compound, system, theory, remark, surface stress along the cell's 6.69 Å edge (positive if tensile) [N/m], surface stress perpendicular to the cell's 6.69 Å edge (positive if tensile) [N/m], magnitude of the shear surface stress along the cell's 6.69 Å edge [N/m]
"free-standing HfO2 slab (parent phase: monoclinic P21/c, orientation: (-111), cation layers: 8)", each surface carrying 4 added H2O per 44 Å², r²SCAN+rVV10, not checked against measurements, 1.21, 1.71, 0.11